Computed values

unsupported (001) nanosheet comprising 2 cationic layers of orthorhombic Pca21-Hf0.5Zr0.5O2, Ps along c, interleaved Hf and Zr atomic layers, H⁺(ads) on the negative surface and OH⁻(ads) on the positive, 1 each per 26 Å² cell / one-shot HSE06 on r²SCAN+rVV10 orbitals and geometries (remark: not checked against measurements; it may have no barrier to the lower form; sensitive to the arrangement of H; only metastable; the k-mesh can miss a band edge) / ionisation energy (polarization's positive face) 7.55 eV / ionisation energy (polarization's negative face) 7.16 eV / electron affinity (polarization's positive face) 2.31 eV / electron affinity (polarization's negative face) 1.93 eV / theoretical band gap (counting any surface states) 5.24 eV
unsupported (111) nanosheet comprising 5 cationic layers of orthorhombic Pca21-ZrO2, c as the polar axis, 2 O removed from each side per 46 Å² cell, 2 F added for every O removed / one-shot HSE06 on r²SCAN+rVV10 orbitals and geometries (remark: this method missed its lab check; it may have no barrier to the lower form; only metastable; the k-mesh can miss a band edge) / ionisation energy (from the bulk band edge, polarization's positive face) 8.99 eV / ionisation energy (from the bulk band edge, polarization's negative face) 10.29 eV